compound  system  method  remark  C_Q(¹¹⁵In) [MHz]  asymmetry η_Q of the quadrupole coupling tensor
amorphous oxide of In and Ga in the atomic ratio 3:1  In atom (with a share of the trapped electrons; neighbours O at 2.11, 2.17 and 2.19 Å; nearest metal In at 2.80 Å; 3.25 Å from the defect) at interstitial H (charge -1; as a hydroxyl; nearest metals In at 2.6 Å, In at 2.6 Å, In at 3.0 Å, In at 3.0 Å and Ga at 3.2 Å)  r2SCAN meta-GGA  such values missed their lab check, which had only other elements; a learned potential made the glass; it may ionize in a larger cell; metals trap two of the electrons, and in HSE06 such forms are almost never as stable as charge +1; includes a lasting rearrangement of the glass  -322  0.23